Q: What does HSE06 ΔSCF on r2SCAN+rVV10 geometries give for a surface Al atom (bonded to 5 O, and to S of the adsorbate; 2.0 Å below the adsorbate-free surface's top heavy atom) beside intact adsorbed EtSH on amorphous Al$_2$O$_3$ surface at a coverage of 7.2 OH per nm² (coverage 0.90 per nm²) (remark: its lab check passed, but had no case like this; one small patch, and a learned potential made the glass; the surface is metastable, as it has a lower form)?
A: The Al 2p3/2 relative binding energy (substrate line set to zero) is 0.65 eV.

Q: What does RPBE on r2SCAN geometries give for iron on the titanium sublattice at the γ$_{us}$ configuration for (110) slip by 1/2[1-10] in cubic TiN (titanium(III) nitride) (Fm-3m, no. 225) (remark: not checked against measurements)?
A: The segregation energy at the site closest to the fault plane (negative = bound) is -0.573 eV.

Q: What does HSE06 on r2SCAN geometries give for an In atom (bonded to 6 O; 3.40 Å from the defect) at interstitial H (charge -1; as a hydroxyl; nearest metals Zn at 2.3 Å, Ga at 2.3 Å, In at 2.6 Å, Ga at 2.7 Å and Ga at 3.2 Å) in amorphous-phase InGaZnO$_4$ (remark: such values missed their lab check, which had only other elements; a learned potential made the glass; it may ionize in a larger cell; metals trap two of the electrons, and in HSE06 such forms are almost never as stable as charge +1; includes a lasting rearrangement of the glass)?
A: The C_Q (e²qQ/h) of ¹¹⁵In is 257 MHz.

Task: estimate the r2SCAN+rVV10 result for a freestanding (-111)-oriented monoclinic ZrO$_2$ (P21/c) thin film with a thickness of 5 cation layers (with 4 × (O replaced by 2 F) on each face per 44 Å² cell) (remark: not checked against measurements).
Answer: cation-plane spacing d(1–2), numbered from the outermost plane, mean of top and bottom 3.326 angstrom and cation-plane spacing d(2–3), numbered from the outermost plane, mean of top and bottom 3.162 angstrom

Q: What does r2SCAN+rVV10//rev-vdW-DF2 give for an overlayer of C$_2$H$_4$ on Si-terminated MnP-type RhSi(011) (axes b < a < c) (1.58 nm² cell) (remark: not checked against measurements)?
A: The mean adsorption energy per adsorbate at 0.6 per nm² (negative values mean binding) is -1.18 eV, the mean adsorption energy per adsorbate at 4.4 per nm² (negative values mean binding) is -1.21 eV and the mean adsorption energy per adsorbate at 5.1 per nm² (negative values mean binding) is -1.23 eV.

Q: What does ωB97M-V/SMD//B3LYP-D4 give for the aqueous cleavage of the Si-N bond of Si(OH)3-NH2 (a cluster model of silicon nitride) by OH⁻ (3 further explicit waters, etchant at 1 mol/L, associative path) (remark: this method missed its lab check)?
A: The ΔG(separated reactants → reactant complex) at 25 °C is -5.0 kJ/mol, the Gibbs energy of activation Δ‡G for TS1 measured from the isolated reactants (formation of the Si-O bond, 25 °C) is 41.7 kJ/mol, the G$_{rel}$ of the 1st intermediate (adduct, T = 25 °C, referenced to separated reactants) is 16.7 kJ/mol, the ΔG of TS2 vs. separated reactants (H transfer, 25 °C) is 32.5 kJ/mol, the ΔG(separated reactants → adduct Int2) at 25 °C is 3.4 kJ/mol and the relative Gibbs energy of the third transition state (hydrogen transfer, 25 °C, separated reactants = 0) is 8.6 kJ/mol.

Q: What does harmonic transition-state theory on optB88-vdW//rev-vdW-DF2 give for RuCl4* + Si* -> RuCl3* + SiCl* on Ru (0001) (remark: the same calculation in rev-vdW-DF2 missed its lab check on barriers; close to its periodic image, so may depend on the cell's size)?
A: The log10 of the forward reaction rate per site in s⁻¹ at unit coverages and 200 °C is 3.9, the log10 of the forward reaction rate per site in s⁻¹ at unit coverages and 300 °C is 5.6, the log10 of the forward reaction rate per site in s⁻¹ at unit coverages and 400 °C is 6.8 and the log₁₀(k_−1/s⁻¹), reverse step, per site with θ = 1 for each reacting adsorbate, T = 300 °C is 6.2.

Task: estimate the DD-r2SCAN result for interstitial Ru in 4H-SiC (P63mc) (in its lowest form at each charge) (remark: not checked against measurements).
Answer: lowest eigenvalue of the elastic dipole tensor in charge state +2, with the Fermi level at the VBM (positive for lattice expansion) 6.3 eV, middle eigenvalue of the elastic dipole tensor, charge state +2, E$_F$ at the valence band maximum (positive for lattice expansion) 21.6 eV and maximum eigenvalue of the elastic dipole tensor P$_{ij}$ for q = +2 and E$_F$ = E$_{VBM}$ (positive = expansive) 21.6 eV